First-principles data

Crystal	Theory	Volume [Å3/atom]
alpha-NaFeO2-type SrHfN2	HSEsol	13.9